Simulation summary

With r2SCAN meta-GGA, we obtain for Sc$_3$Co$_2$Sn$_4$ [C2/m, #12] a magnitude of the Co spin magnetic moment with spin-orbit coupling of 1.37 μB.
With r2SCAN meta-GGA, we obtain for Zr$_2$FeSb [P2$_1$/m, #11] a magnitude of the Fe spin magnetic moment with spin-orbit coupling of 2.22 μB.